[r2SCAN molecular dynamics] a-SiO2 (free OH areal density 1.4 nm⁻²), one impact of a neutral 5 eV F atom, incident along the normal, aimed at a point 0.1 Å from the highest Si atom, on a line that passes 1.28 Å from O at the top and 1.96 Å from H 0.1 Å above the top, slab at 0 K, depths below the host's highest atom, negative above it (remark: the total energy wasn't well conserved; one trajectory, not a mean; a learned potential made the glass): Ek(projectile) at t = 1.3 fs = 5.12 eV, Ek(projectile) at t = 9.9 fs = 5.33 eV, Ek(projectile) at t = 18.5 fs = 5.12 eV, Ek(projectile) at t = 28 fs = 2.95 eV, Ek(projectile) at t = 34 fs = 0.97 eV, Ek(projectile) at t = 47.5 fs = 0.85 eV
[r2SCAN molecular dynamics] Cl-covered Si0.5Ge0.5(100)(2×1) (two Cl per dimer, one on each atom), one impact of a neutral 50 eV Ar atom, 75° off-normal incidence, trajectory 1.85 Å from Cl sitting 1.9 Å above the top and 1.08 Å from Cl sitting 2.0 Å above the top, 0 K substrate, depths referenced to the uppermost host atom, positive downward, negative above it (remark: one trajectory, not a mean): Ek(projectile) at t = 0.8 fs = 50.02 eV, Ek(projectile) at t = 5 fs = 50.04 eV, Ek(projectile) at t = 9.2 fs = 50.04 eV, Ek(projectile) at t = 13.4 fs = 50.05 eV, Ek(projectile) at t = 17.6 fs = 50.09 eV, Ek(projectile) at t = 21.7 fs = 50.14 eV
[r2SCAN molecular dynamics] clean Ge(100) (p(2×2), buckled dimers), one impact of a neutral 50 eV Ar atom, incident perpendicular to a 0 K slab, targeted 0.1 Å from the uppermost Ge atom, undeflected path passing 0.10 Å from a top Ge atom and 1.87 Å from one 1.6 Å below the top, depths positive below and negative above the uppermost host atom (remark: one trajectory, not a mean): Ek(projectile) at t = 0.8 fs = 50.00 eV, Ek(projectile) at t = 5 fs = 49.87 eV, Ek(projectile) at t = 9.2 fs = 49.06 eV, Ek(projectile) at t = 13.5 fs = 45.42 eV, Ek(projectile) at t = 18.2 fs = 21.44 eV, Ek(projectile) at t = 20.3 fs = 3.73 eV
[r2SCAN molecular dynamics] initially bare TiN(100), after 2.8 exchanges per nm² of N for 3 Cl, one impact of a neutral 25 eV Ar atom, incident along the normal, aimed at a point 0.1 Å from the highest Ti atom, on a line that passes 0.10 Å from Ti at the top and 0.09 Å from N 1.9 Å below the top, slab at 0 K, depths below the host's highest atom, negative above it (remark: one trajectory, not a mean): Ek(projectile) at t = 48.5 fs = 2.58 eV, Ek(projectile) at t = 64.8 fs = 3.18 eV, Ek(projectile) at t = 81.5 fs = 3.23 eV, Ek(projectile) at t = 98.2 fs = 3.20 eV, Ek(projectile) at t = 115.1 fs = 3.19 eV, Ek(projectile) at t = 131.9 fs = 3.17 eV
[r2SCAN molecular dynamics] Mo(110) surface with θ_O = 0.5 ML in threefold hollow sites and (2×1) order, one impact of a neutral 50 eV Ar atom, 75° off-normal incidence, trajectory 1.77 Å from O sitting 1.1 Å above the top and 0.94 Å from O sitting 1.1 Å above the top, 0 K substrate, depths referenced to the uppermost host atom, positive downward, negative above it (remark: one trajectory, not a mean): Ek(projectile) at t = 153.8 fs = 43.71 eV
[r2SCAN molecular dynamics] uncovered MgO(100) substrate, one impact of a neutral 5 eV H atom, at normal incidence, trajectory 1.09 Å from an outermost O and 1.11 Å from an outermost Mg, 0 K substrate, depths referenced to the uppermost host atom, positive downward, negative above it (remark: the total energy wasn't well conserved; one trajectory, not a mean): Ek(projectile) at t = 0.3 fs = 5.05 eV, Ek(projectile) at t = 2.3 fs = 5.13 eV, Ek(projectile) at t = 4.3 fs = 5.21 eV, Ek(projectile) at t = 6.3 fs = 4.83 eV, Ek(projectile) at t = 8.6 fs = 3.01 eV, Ek(projectile) at t = 11.4 fs = 1.45 eV
[r2SCAN molecular dynamics] bare Si(100), with buckled dimers (p(2×2)), one impact of a neutral 25 eV Ne atom, incident along the normal, on a line that passes 1.79 Å from Si at the top and 0.84 Å from Si 1.4 Å below the top, slab at 0 K, depths below the host's highest atom, negative above it (remark: one trajectory, not a mean): Ek(projectile) at t = 0.8 fs = 24.98 eV, Ek(projectile) at t = 5.1 fs = 24.84 eV, Ek(projectile) at t = 9.3 fs = 24.29 eV, Ek(projectile) at t = 13.6 fs = 22.86 eV, Ek(projectile) at t = 18.1 fs = 20.19 eV, Ek(projectile) at t = 22.9 fs = 16.07 eV
[r2SCAN molecular dynamics] Cl-covered GaN(0001), θ = 0.75 per top Ga atom, one impact of a neutral 25 eV Ar atom, θin = 0°, aimed 0.1 Å from the topmost atom, here Cl, along a line 0.13 Å from Cl 2.1 Å above the top and 0.40 Å from Ga in the top level, surface at 0 K, depth below the host's top atom, negative if above (remark: the total energy wasn't well conserved; one trajectory, not a mean): Ek(projectile) at t = 1.2 fs = 25.02 eV, Ek(projectile) at t = 7.1 fs = 24.95 eV, Ek(projectile) at t = 13 fs = 23.89 eV, Ek(projectile) at t = 19.4 fs = 17.06 eV, Ek(projectile) at t = 24.2 fs = 6.91 eV, Ek(projectile) at t = 38.4 fs = 0.67 eV
[r2SCAN molecular dynamics] pristine copper (111) surface, one impact of a neutral 50 eV Ar atom, impact at 55° to the surface normal on a slab at 0 K, incoming line at perpendicular distances of 1.03 and 1.82 Å from two uppermost Cu atoms, depth positive below the highest host atom and negative above (remark: one trajectory, not a mean): Ek(projectile) at t = 26.1 fs = 46.48 eV, Ek(projectile) at t = 30.6 fs = 36.41 eV, Ek(projectile) at t = 31.6 fs = 33.94 eV, Ek(projectile) at t = 45.8 fs = 32.78 eV, Ek(projectile) at t = 66 fs = 35.74 eV, Ek(projectile) at t = 80.8 fs = 36.18 eV
[r2SCAN molecular dynamics] pristine ruthenium (0001) surface, one impact of a neutral 25 eV Ar atom, incident at 90° to the surface plane, undeflected path 0.77 and 1.30 Å from Ru atoms at the top and 2.0 Å below it, respectively, target temperature 0 K, depth increasing inward from the highest host atom (remark: one trajectory, not a mean): Ek(projectile) at t = 37.7 fs = 7.57 eV, Ek(projectile) at t = 48.3 fs = 8.47 eV, Ek(projectile) at t = 67 fs = 11.16 eV, Ek(projectile) at t = 75.8 fs = 11.40 eV, Ek(projectile) at t = 84.5 fs = 11.48 eV, Ek(projectile) at t = 102 fs = 11.49 eV
[r2SCAN molecular dynamics] ML WSe2, one impact of a neutral 50 eV Ar atom, normal incidence, aimed 0.1 Å from the center of the widest gap in the top layer, impact parameters 1.81 and 1.94 Å to two top-layer Se atoms, slab temperature 0 K, depth measured from the topmost host atom (negative above it) (remark: one trajectory, not a mean): Ek(projectile) at t = 0.8 fs = 50.02 eV, Ek(projectile) at t = 5 fs = 49.90 eV, Ek(projectile) at t = 9.2 fs = 49.08 eV, Ek(projectile) at t = 13.5 fs = 45.92 eV, Ek(projectile) at t = 18 fs = 38.37 eV, Ek(projectile) at t = 19.9 fs = 34.41 eV
[r2SCAN molecular dynamics] reconstructed a-Al2O3 surface with F, one impact of a neutral 25 eV Ar atom, θin = 0°, aimed 0.1 Å from the topmost atom, here F, along a line 0.07 Å from F 1.3 Å above the top and 0.98 Å from Al in the top level, surface at 0 K, depth below the host's top atom, negative if above (remark: one trajectory, not a mean; a learned potential made the glass): Ek(projectile) at t = 1.2 fs = 25.01 eV, Ek(projectile) at t = 7.1 fs = 24.85 eV, Ek(projectile) at t = 13 fs = 22.83 eV, Ek(projectile) at t = 20.5 fs = 9.58 eV, Ek(projectile) at t = 39.8 fs = 1.17 eV, Ek(projectile) at t = 67 fs = 0.99 eV